First-principles data

| compound | symmetry | case | functional | remark | result |
|---|---|---|---|---|---|
| tetragonal strontium titanium trioxide | - | point defect Rh(Ti), spin magnetic moments of 1 and 0 μB in charge states 0 and -1, respectively | HISS + one-dimensional multiphonon theory with HSE06 coupling | depends on the cell's size; may include a distortion of the host itself; such values missed their lab check badly, and real capture can be far faster | direct nonradiative multiphonon electron capture cross section at T = 300 K, initial charge state 0 6.5e-21 cm² |
| cubic IrAl | Pm-3m | freestanding 5.08 nm thick membrane with (110) surface orientation, made, 24-layer slab | RPBE on rescaled r2SCAN geometries | not checked against measurements | energy per atom relative to the bulk crystal at 0 K 0.054 eV/atom; excess energy normalized by the nominal surface area at 0 K 1.60 J/m² |
| Hf0.5Zr0.5O2 (Pca2₁) doped with Ti at 12.5% of the cation sublattice | - | (111) film, in-plane biaxial strain +2%, a single quasi-random Hf14Zr14Ti4O64 configuration | r2SCAN+rVV10 | - | V/N_cation 33.82 Å³; d_polar, anion average, referenced to fluorite sites 0.219 Å; average biaxial film stress σf (compressive negative) 4.6 GPa |
| hydroxylated bixbyite In2O3(111) (3.4 bridging OH nm⁻²) | - | reaction O-H* + Ta(NMe2)5 → O-Ta(NMe2)4* + HNMe2 (first ligand exchange), 1.78 nm² slab cell | r2SCAN+rVV10 | - | zero-point correction to Ea from the adsorbed state -0.07 eV; difference in zero-point energy between the transition state and the separated reactants -0.07 eV; zero-point correction to E_ads before reaction 0.01 eV; ΔZPE of reaction (separated reactants → separated products) 0.00 eV |